Calculated properties

PBEsol predicts that Ca<sub>2</sub>Ga<sub>3</sub>SiY<sub>6</sub> [I4mm, tetragonal] has a ΔE<sub>f</sub> of -0.38 eV/atom. rVV10 gives Ga<sub>6</sub>SSe<sub>5</sub> [P3m1, trigonal] (+0.8% [1-100] uniaxial strain) (remark: without LO-TO splitting) a highest Γ-point phonon frequency of 302 1/cm. EAM (force field) gives AlCoCuTi [Pmm2, orthorhombic] (remark: doubtful: it relaxed to a cell whose proportions differ from the given one's by over 8%) a B<sub>0</sub> of 102 GPa. r2SCAN+D4 predicts that In<sub>3</sub>Sr [R-3m, rhombohedral] (remark: doubtful: it includes the strain energy of another functional's geometry) has a ΔE<sub>f</sub> of -0.38 eV/atom.